DFT results

Calculations on the reaction Mo(C6H6)2 → C12H11Mo* + H* (by C-H scission) on Co (0001), bare (cell footprint 0.84 nm²) with r2SCAN+rVV10 (remark: crowded by its periodic images) yield a q_B(reacting Co, TS) from Bader charge analysis of 0.12 e, a q_B(reacting C, TS) from Bader charge analysis of -0.31 e and a q_B(reacting H, TS) from Bader charge analysis of -0.12 e.